DFT results

orthorhombic TiWHf2O8 [Cmm2], (100) facet, t_film = 10.0 Å; r2SCAN (remark: doubtful); near-E_F spin polarization 99.95 %; largest on-site spin moment 0.905 μ_B
tetragonal AgAu4Mn [P4/mmm], (101) facet, t_film = 9.4 Å; BEEF-vdW (remark: not the ground state); total magnetic moment per atom 0.7 μB per atom
orthorhombic SnNbTi2 [Cmcm]; r2SCAN; average DOS within approximately ±0.2 eV of the Fermi level 0.846 states/eV per atom
GdVO3 [Pnma], (100) surface, 8.4 Å film; PBEsol (remark: not the ground state); E_surf 1.4 J/m^2
monoclinic AlGaNSb [Cc]; r²SCAN+SOC; conduction-band effective mass 0.11 m_0
β-SrHN, (010) facet, t_film = 5.8 Å; GW (G₀W₀@r²SCAN); calculated band gap E_g 2.2 eV
monoclinic Al3GaSb4 [Pm]; mTASK; calculated largest gap near E_F 1.473 eV; calculated HOMO-LUMO energy gap ΔE_HL 1.473 eV
Sc3GeTe2 [Fddd], (010) surface, 8.5 Å film; LDA (remark: doubtful: it includes the strain energy of another functional's geometry); E_surf 0.7 J/m^2